Calculated properties

We ran PBEsol on an anatase TiO2 supercell of 16 formula units with 1 Ti replaced by In and 1 H added interstitially (lowest arrangement found, stress-free, space group Pm, the ideal anatase cell's axes a ≤ b, single domain at 0 K and fixed strain) (remark: the same calculation in r2SCAN+rVV10 missed its lab check; the cell is polar, so this may be a frozen ferroelectric's response) and found that its large-signal permittivity along a over ±1 MV/cm is 77.6, its change in a-axis polarization from 0 to 1 MV/cm for the field polarity with the smaller response is 5.48 μC cm⁻², its stored energy density ∫E dP from 0 to 1 MV/cm along a, in the stiffer sense is 2.57 J/cm³, its field-induced polarization along a at 1 MV/cm (softer sense) is 8.09 μC cm⁻² and its a-axis stored energy density U at 1 MV/cm for the softer polarity is 2.97 J/cm³.